Simulation summary

Os (osmium) (P6₃/mmc, #194) was studied in DFT (PBEsol) (remark: not checked against measurements), where its (ħω_p,a)² equals 65.1 eV² and its square of the intraband plasma energy along the c axis equals 90.1 eV². Within RPBE, Re₃N (P6̄m2, #187) (remark: not checked against measurements) is found to have a (ħω_p,a)² of 29.7 eV² and a square of the intraband plasma energy along the c axis of 48.9 eV². B19 CdAu (Pmma, #51) was studied in DFT (PBEsol) (remark: not checked against measurements), where its (ħω_p,a)² equals 83.0 eV², its squared Drude plasma frequency (ħω_p)² along b equals 78.4 eV² and its square of the intraband plasma energy along the c axis equals 71.7 eV². CrB-type yttrium monosilicide was studied in DFT (PBEsol) (remark: not checked against measurements), where its (ħω_p,a)² equals 4.27 eV², its squared Drude plasma frequency (ħω_p)² along b equals 7.88 eV² and its square of the intraband plasma energy along the c axis equals 29.4 eV². Within DFT (PBEsol), cubic zirconium(III) nitride (remark: not checked against measurements) is found to have a squared free-carrier (Drude) plasma energy of 79.6 eV². phi-In₂Ag (I4/mcm, #140) was studied in r2SCAN with spin–orbit coupling (remark: not checked against measurements), where its (ħω_p,a)² equals 66.7 eV² and its square of the intraband plasma energy along the c axis equals 63.2 eV². Within r2SCAN with spin–orbit coupling, Al₂IrLi (Fm3̄m, #225) (remark: not checked against measurements) is found to have a squared free-carrier (Drude) plasma energy of 46.5 eV². RhTe (P63/mmc) was studied in DFT (PBEsol) (remark: not checked against measurements), where its (ħω_p,a)² equals 30.2 eV² and its square of the intraband plasma energy along the c axis equals 44.7 eV². BeRh (Pm3̄m, #221) was studied in RPBE (remark: not checked against measurements), where its squared free-carrier (Drude) plasma energy equals 69.8 eV². Ru₂MgSc₃ (P4/mmm, #123) was studied in RPBE (remark: not checked against measurements), where its (ħω_p,a)² equals 18.9 eV² and its square of the intraband plasma energy along the c axis equals 24.3 eV². fcc iridium was studied in r2SCAN with spin–orbit coupling (remark: not checked against measurements), where its squared free-carrier (Drude) plasma energy equals 102 eV². Within DFT (PBEsol), B2 AgSc (remark: not checked against measurements) is found to have a squared free-carrier (Drude) plasma energy of 25.3 eV². Al2CuMg (Cmcm) was studied in r2SCAN meta-GGA (remark: not checked against measurements), where its (ħω_p,a)² equals 47.5 eV², its squared Drude plasma frequency (ħω_p)² along b equals 30.7 eV² and its square of the intraband plasma energy along the c axis equals 50.5 eV². Within DFT (PBEsol), AlB2-type TaB2 (P6/mmm) (remark: not checked against measurements) is found to have a (ħω_p,a)² of 82.5 eV² and a square of the intraband plasma energy along the c axis of 88.9 eV². bcc elemental magnesium was studied in r2SCAN meta-GGA (remark: not checked against measurements; the lattice has imaginary phonons at 295 K in one or more functionals), where its squared free-carrier (Drude) plasma energy equals 68.3 eV². ZnAg₂Mg (Fm3̄m, #225) was studied in RPBE (remark: not checked against measurements), where its squared free-carrier (Drude) plasma energy equals 72.5 eV².